Computed values

1. Ni₅AsSe₂ (I4/mmm): DFT (r2SCAN) (remark: the magnetic order is undecided) highest magnetic moment on any atom 0.14 Bohr magnetons, magnetization 0.06 T, magnitude of the spin polarisation P at the Fermi energy 29 %, FM stabilisation energy against the most favourable competing order 0.0 meV per magnetic atom
2. Ruddlesden-Popper Sr2TiO4 (I4/mmm): DFT (r2SCAN) (remark: no self-trapped carrier was found) self-trapping energy of the electron polaron 0.00 eV, self-trapping energy EST of an electron polaron on a metal or metalloid atom 0.00 eV